First-principles data

clean monoclinic HfO₂(001) surface, surface Hf atom (bonded to 6 O, and to F of the adsorbate; 1.1 Å below the adsorbate-free surface's top heavy atom) beside reacted BF3 (split into BF2 (on Hf and O) and F (on Hf)), adsorption density 0.95 nm⁻² | PBEsol ΔSCF on r²SCAN+rVV10 geometries (remark: its lab check passed, but had no case like this; the surface is metastable, as it has a lower form; other products may be lower; less sure for a transition metal in a compound) | Hf 4f7/2 binding energy shift relative to the substrate peak 0.04 eV